Ti2SnGeO8 [Immm, no. 71]
functional: rigid-ion Morse (force field)
remark: doubtful: the cell and its end members may not have kept one structure
energy of mixing ΔE_mix (reference states: TiSnO4 and TiGeO4, both in space group Cmmm): 15.42 meV/atom